{"formula": "Sb₄Se₃", "sg": "R-3m, no. 166", "xc": "r²SCAN+rVV10", "remark": "without LO-TO splitting", "highest phonon wavenumber at q = 0 (without LO–TO splitting) [1/cm]": 199}